Simulation summary

1. Li2Mg4InGa3Al2Te10 (space group P2): r²SCAN+rVV10 modulus of rigidity 16 GPa, elastic modulus (E) 42 GPa
2. SrLaGd2Cu2TaO10 (space group P-1): r²SCAN+U, with HSE06's ε∞ highest zone-centre vibrational frequency including the LO shift 877 cm⁻¹, largest principal refractive index 2.20
3. indium tin oxide (In3SnO6) (space group R3): DFT (r2SCAN) ΔEf -1.7 eV per atom
4. magnesium chromium oxide (MgCr2O4) (space group Fd-3m), species: O2, start: crystal: r²SCAN+U −ΔE_rxn for O2 uptake 1.11 eV per molecule, first-step O2 uptake by mass 16.6 %
5. KSi2As3 (space group C2/c), temperature: 300, mass of: K, mass: 133.0: Boltzmann equation in r²SCAN, with K's mass set to 133 r2SCAN Boltzmann-transport lattice thermal conductivity κ_lat at 300 K, averaged over x, y and z, with the mass of one element artificially changed 1.19 W m-1 K-1, phonon thermal conductivity κph in the highest-κ direction at 300 K, from the Boltzmann equation with r2SCAN and a modified mass for one element 1.60 W m-1 K-1, smallest principal component of the lattice thermal conductivity tensor at 300 K from the Boltzmann transport equation with r²SCAN and a modified mass for one element 0.36 W m-1 K-1, ratio of maximum to minimum directional lattice thermal conductivity at 300 K from the Boltzmann transport equation with r2SCAN and an altered atomic mass for one element 4.49, direction-averaged κL at 300 K without isotope scattering (r2SCAN phonon BTE, modified atomic mass for one element) 1.22 W m-1 K-1, mean phonon Γ/ω at 300 K (r2SCAN BTE, atomic mass of one species altered) 3.13 %
6. copper indium oxide (Cu2InO4) (space group R-3m), double counting: following, bands: r2scan, kelvin: 600: r²SCAN+DMFT at 600 K, paramagnetic, with an assumed rate for phonons (remark: with mostly assumed scattering) DMFT resistivity at 600 K 300 micro-ohm cm
7. lead thorium oxide (PbTh2O2) (space group I4/mmm): DFT (r2SCAN) modulus of rigidity 44 GPa, elastic modulus (E) 116 GPa
8. V3NiB5 (space group Cmcm): DFT (r2SCAN) (remark: the magnetic order is undecided) magnetic moment 0.0 μB/atom
9. bismuth magnesium telluride (Bi2MgTe4) (space group R-3m): strained cells' levels (r²SCAN, without spin-orbit coupling) valence-band deformation potential 5.4 eV
10. potassium selenide (K2Se3) (space group Aea2): DD-r²SCANH with spin-orbit coupling DD-r2SCANH minimum direct gap minus fundamental gap 0.00 eV
11. Cr2Co2Rh2Ga7 (space group R-3m): DFT (r2SCAN) ΔEf -0.3 eV per atom
12. manganese cobalt silicide (MnCoSi4) (space group Cmce): DFT (r2SCAN) average volume per atom 12 Å^3/atom
13. TlSbSe2 (space group P-1): Boltzmann equation in r²SCAN+rVV10 relative coherence contribution to the lattice thermal conductivity at 300 K (BTE, r2SCAN) 28.59 %, max-to-min anisotropy ratio of the phonon thermal conductivity at 300 K from r²SCAN BTE calculations 1.94, worst-direction phonon thermal conductivity kph at 300 K (Boltzmann transport, r2SCAN) 0.34 W m-1 K-1, mean relative phonon linewidth at 300 K (BTE, r2SCAN) 6.78 %, average κ_lat (r2SCAN+vdW, 300 K) 0.50 W m-1 K-1
14. MnZrF6·5H2O (space group C2): r²SCAN+U+rVV10 max. atomic moment 4.25 μ_B, μ_0M_s 0.00 T, E(lowest non-FM order) − E(FM) -1 meV per magnetic atom
15. Li-Mg-Pt compound LiMgPt (space group Cmcm): DFT (r2SCAN) electron-phonon resistivity at 300 K 12 micro-ohm cm
16. TiGeVO6 (space group P42nm), gap: G0W0, wavelength: 193, period: 100, width: 30, height: 150: Meep, on r²SCAN+U with the gap of VASP's G0W0 from r²SCAN polarization extinction ratio (PER) of the wire grid at 193 nm 40.4 dB, 193 nm transmittance as a wire-grid polarizer 28 %
17. ZnGeO3 (space group Pnma): DFT (r2SCAN) lattice contribution to the thermal conductivity at 300 K, maximized over direction (Boltzmann equation, r2SCAN functional) 7.04 W m-1 K-1
18. copper iridium oxide (CuIrO2) (space group R-3m), temperature: 300: hybrid DFT (HSE06) κL along c at 300 K (HSE06, phonon BTE) 70.60 W m-1 K-1
19. T2-MgAl2C2: HSE06, on the structure from r²SCANh, of the electrons alone, at long wavelengths HSE06 refractive index 2.667, HSE06-calculated refractive-index anisotropy Δn 0.173
20. Hf2TiNb3O9N3 (space group P21): hybrid DFT (HSE06) static εr 23
21. Fe-Co-Au compound Fe8Co3Au (space group P4/mmm), (100) surface: DFT (r2SCAN) surface energy γ 2.3 J m⁻²
22. NaZnMoO4(OH) (space group Pnma): r²SCAN+rVV10 ΔEf -1.9 eV per atom
23. Bi2OF4 (space group P-1): r²SCAN+rVV10 average volume per atom 14 Å^3/atom
24. barium calcium palladium oxide (BaCa6Pd3O12) (space group C2), (001) surface: DFT (r2SCAN) surface energy γ 1.2 J m⁻²